Calculated properties

With r²SCAN+rVV10, we obtain for polar orthorhombic (Pca21) Hf0.25Zr0.75O2 with Ce on 3.12% of the cation sites (stress-free, one quasi-random Zr24Hf7CeO64 cell, uniform polarization reversal with the polar and spacer layers swapping roles) (remark: not checked against measurements) a ΔE(reversed − initial), same dopant site occupancy of -1.0 meV per formula unit and a switched charge density along c divided by two (P_s) of 52.6 μC cm⁻².

With DFT-PBEsol, we obtain for polar orthorhombic (Pca21) HfO2 with Si on 3.12% of the cation sites (no applied stress, Hf31SiO64 quasirandom supercell (one configuration), homogeneous reversal via polar-spacer layer interchange) (remark: not checked against measurements) a ΔE(reversed − initial), same dopant site occupancy of 0.1 meV per formula unit and a switched charge density along c divided by two (P_s) of 49.4 μC cm⁻².

Calculations on wurtzite AlN alloyed with Ca and Si at 8.33% and 8.33% of the cation sites, respectively ((0001)-oriented film at -3% epitaxial strain, biaxial, one Al40Ca4Si4N48 special quasirandom structure, uniform switching through the hexagonal layered (h-BN-type) phase) with DFT (LDA) (remark: not checked against measurements) yield a ΔE(reversed − initial), same dopant site occupancy of 0.7 meV per formula unit and a switched charge density along c divided by two (P_s) of 149.0 μC cm⁻².

With DFT-r2SCAN, we obtain for polar orthorhombic (Pca21) HfO2 with Ca on 3.12% of the cation sites and compensating vacancies on 1.56% of the O sites ((111) film at +2% biaxial strain, one quasi-random Hf31CaO63 cell, uniform polarization reversal with the polar and spacer layers swapping roles) (remark: not checked against measurements) a ΔE(reversed − initial), same dopant site occupancy of 9.8 meV per formula unit and a switched charge density along c divided by two (P_s) of 43.4 μC cm⁻².

With DFT-PBEsol, we obtain for polar o-Hf0.5Zr0.5O2 co-doped on the cation sublattice with Lu (3.12%) and Ta (3.12%) (no applied stress, Hf15Zr15LuTaO64 quasirandom supercell (one configuration), homogeneous reversal via polar-spacer layer interchange) (remark: not checked against measurements) a ΔE(reversed − initial), same dopant site occupancy of -0.1 meV per formula unit and a switched charge density along c divided by two (P_s) of 54.2 μC cm⁻².

With DFT-PBEsol, we obtain for polar orthorhombic (Pca21) Hf0.5Zr0.5O2 with Te on 6.25% of the cation sites (no applied stress, Hf15Zr15Te2O64 quasirandom supercell (one configuration), homogeneous reversal via polar-spacer layer interchange) (remark: not checked against measurements) a ΔE(reversed − initial), same dopant site occupancy of -0.1 meV per formula unit and a switched charge density along c divided by two (P_s) of 50.4 μC cm⁻².

With DFT-r2SCAN, we obtain for polar orthorhombic (Pca21) HfO2 with Ce on 12.5% of the cation sites, with the dopants filling adjacent cation planes in turn, normal to the polar phase's b axis (stress-free, Hf28Ce4O64 cell, uniform polarization reversal with the polar and spacer layers swapping roles) (remark: not checked against measurements) a ΔE(reversed − initial), same dopant site occupancy of 0.0 meV per formula unit and a switched charge density along c divided by two (P_s) of 46.1 μC cm⁻².

With DFT (LDA), we obtain for polar orthorhombic (Pca21) HfO2 with Ce on 6.25% of the cation sites (no applied stress, Hf30Ce2O64 quasirandom supercell (one configuration), homogeneous reversal via polar-spacer layer interchange) (remark: not checked against measurements) a ΔE(reversed − initial), same dopant site occupancy of 0.0 meV per formula unit and a switched charge density along c divided by two (P_s) of 54.1 μC cm⁻².